crystal & space group & system & functional & remark & result \\
\hline
HfZrSeTe$_{3}$ & No. 8 & two-dimensional crystal, 1 layer & SCAN+rVV10 & doubtful: it includes the strain energy of another functional's geometry & enthalpy of formation -1.0 eV atom⁻¹ \\
CrCo$_{3}$Rh$_{5}$ & No. 44 & - & r2SCAN meta-GGA & doubtful: the run may have ended in a false, metastable or unconverged electronic or spin state & density of electronic states g(E) within roughly 0.4 eV on either side of the Fermi level 1.271 states/eV per atom \\